First-principles data

Task: estimate the GGA-PBEsol result for ordered Zn₀.₅Cd₀.₅SO₄ (Amm2, orthorhombic).
Answer: crystal density 4.323 g/cc, average distance from each atom to its closest neighbor 1.586 Å, lattice constant a 6.557 Å, b 6.444 Å, lattice constant c 6.726 Å and mean bond length between the Zn site and its 8 nearest neighbours 2.381 Å